{"compound": "Hf3NbZn2", "space_group": "P4/mmm", "method": "r2SCAN", "reflectance at 450 nm [%]": 52, "reflectance at 550 nm [%]": 50, "reflectance at 633 nm [%]": 51, "reflectance at 650 nm [%]": 51}
{"compound": "Ti3Ru2", "space_group": "P4/mmm", "method": "r2SCAN", "reflectance at 450 nm [%]": 59, "reflectance at 550 nm [%]": 59, "reflectance at 633 nm [%]": 58, "reflectance at 650 nm [%]": 57}
{"compound": "Co1 Fe2 Zr3", "space_group": "Cmmm, no. 65", "method": "r2SCAN", "reflectance at 450 nm [%]": 50, "reflectance at 550 nm [%]": 52, "reflectance at 633 nm [%]": 52, "reflectance at 650 nm [%]": 52}
{"compound": "Rh2 Sb1 Sr2", "space_group": "C2/c, no. 15", "method": "r2SCAN", "reflectance at 450 nm [%]": 46, "reflectance at 550 nm [%]": 49, "reflectance at 633 nm [%]": 54, "reflectance at 650 nm [%]": 55}
{"compound": "B1 Ca1 Rh2 Zn2", "space_group": "P4/mmm, no. 123", "method": "r2SCAN", "reflectance at 450 nm [%]": 40, "reflectance at 550 nm [%]": 43, "reflectance at 633 nm [%]": 46, "reflectance at 650 nm [%]": 48}
{"compound": "Y5In2Ga", "space_group": "Pbam", "method": "r2SCAN", "reflectance at 450 nm [%]": 43, "reflectance at 550 nm [%]": 48, "reflectance at 633 nm [%]": 55, "reflectance at 650 nm [%]": 57}
{"compound": "Mg4Pd15Cu", "space_group": "P4/mmm", "method": "r2SCAN", "reflectance at 450 nm [%]": 61, "reflectance at 550 nm [%]": 60, "reflectance at 633 nm [%]": 62, "reflectance at 650 nm [%]": 63}
{"compound": "Ge1 Sb1 Zr4", "space_group": "P4/mcc, no. 124", "method": "r2SCAN", "reflectance at 450 nm [%]": 46, "reflectance at 550 nm [%]": 50, "reflectance at 633 nm [%]": 53, "reflectance at 650 nm [%]": 53}
{"compound": "Au1 N1 V2", "space_group": "R-3m, no. 166", "method": "r2SCAN", "reflectance at 450 nm [%]": 56, "reflectance at 550 nm [%]": 58, "reflectance at 633 nm [%]": 56, "reflectance at 650 nm [%]": 56}
{"compound": "Sr2AgGeSi2", "space_group": "Fmmm", "method": "r2SCAN", "reflectance at 450 nm [%]": 46, "reflectance at 550 nm [%]": 42, "reflectance at 633 nm [%]": 39, "reflectance at 650 nm [%]": 39}
{"compound": "Ca4 N1 Pd2", "space_group": "I4/mmm, no. 139", "method": "r2SCAN", "reflectance at 450 nm [%]": 41, "reflectance at 550 nm [%]": 41, "reflectance at 633 nm [%]": 56, "reflectance at 650 nm [%]": 55}
{"compound": "ScAlSi", "space_group": "Pnma", "method": "r2SCAN", "reflectance at 450 nm [%]": 51, "reflectance at 550 nm [%]": 51, "reflectance at 633 nm [%]": 53, "reflectance at 650 nm [%]": 53}
{"compound": "Cu1 Ir2 Sn4", "space_group": "R-3m, no. 166", "method": "r2SCAN", "reflectance at 450 nm [%]": 51, "reflectance at 550 nm [%]": 53, "reflectance at 633 nm [%]": 53, "reflectance at 650 nm [%]": 53}
{"compound": "Nb5 Rh1 Ti2", "space_group": "Pbam, no. 55", "method": "r2SCAN", "reflectance at 450 nm [%]": 55, "reflectance at 550 nm [%]": 60, "reflectance at 633 nm [%]": 64, "reflectance at 650 nm [%]": 65}
{"compound": "Cu1 La8 Si2", "space_group": "C2/m, no. 12", "method": "r2SCAN", "reflectance at 450 nm [%]": 56, "reflectance at 550 nm [%]": 60, "reflectance at 633 nm [%]": 61, "reflectance at 650 nm [%]": 62}
{"compound": "In1 S4 Y6", "space_group": "Cmcm, no. 63", "method": "r2SCAN", "reflectance at 450 nm [%]": 37, "reflectance at 550 nm [%]": 51, "reflectance at 633 nm [%]": 57, "reflectance at 650 nm [%]": 57}
{"compound": "Cu9 La2 Y1", "space_group": "R-3m, no. 166", "method": "r2SCAN", "reflectance at 450 nm [%]": 55, "reflectance at 550 nm [%]": 62, "reflectance at 633 nm [%]": 65, "reflectance at 650 nm [%]": 67}
{"compound": "Ni2 Sr1 Zn2", "space_group": "Fddd, no. 70", "method": "r2SCAN", "reflectance at 450 nm [%]": 54, "reflectance at 550 nm [%]": 57, "reflectance at 633 nm [%]": 58, "reflectance at 650 nm [%]": 59}
{"compound": "Hf2CuGa3", "space_group": "Cm", "method": "r2SCAN", "reflectance at 450 nm [%]": 49, "reflectance at 550 nm [%]": 47, "reflectance at 633 nm [%]": 48, "reflectance at 650 nm [%]": 48}
{"compound": "Zr10RhSnSb4", "space_group": "I422", "method": "r2SCAN", "reflectance at 450 nm [%]": 41, "reflectance at 550 nm [%]": 45, "reflectance at 633 nm [%]": 52, "reflectance at 650 nm [%]": 53}
{"compound": "Ag1 La3 Zn2", "space_group": "P4/mmm, no. 123", "method": "r2SCAN", "reflectance at 450 nm [%]": 59, "reflectance at 550 nm [%]": 58, "reflectance at 633 nm [%]": 59, "reflectance at 650 nm [%]": 60}
{"compound": "Al1 Ge4 La2 Zn3", "space_group": "P-4m2, no. 115", "method": "r2SCAN", "reflectance at 450 nm [%]": 59, "reflectance at 550 nm [%]": 60, "reflectance at 633 nm [%]": 60, "reflectance at 650 nm [%]": 60}
{"compound": "Al3 Ge1 Mg2", "space_group": "R-3m, no. 166", "method": "r2SCAN", "reflectance at 450 nm [%]": 80, "reflectance at 550 nm [%]": 79, "reflectance at 633 nm [%]": 79, "reflectance at 650 nm [%]": 79}
{"compound": "Sc5NiPd2", "space_group": "Pbam", "method": "r2SCAN", "reflectance at 450 nm [%]": 42, "reflectance at 550 nm [%]": 46, "reflectance at 633 nm [%]": 52, "reflectance at 650 nm [%]": 52}